Formula  Space group  Method  Result
AuCuO₄Se  P1, No. 1  r²SCAN+rVV10  V/N 13.1 Å^3/atom
GeLi₃S₂  R3̄m, No. 166  DFT-r2SCAN  formation energy from the elements -1.18 eV per atom